DFT results

A surface Ru atom (bonded to 9 Ru, and to C of the adsorbate; level with the adsorbate-free surface's top heavy atom; one of 3 alike) beside the adsorbed product of the step GaMe3 → GaMe2* + Me* on clean Ru(0001) surface (surface coverage 0.99 nm⁻²) was studied in r2SCAN+rVV10 (remark: the product may have lower forms), where its min. Ru-Ru bond distance equals 2.59 angstrom, its length of the longest ruthenium–ruthenium bond equals 2.73 angstrom and its bond length between surface Ru and adsorbate C equals 2.28 angstrom.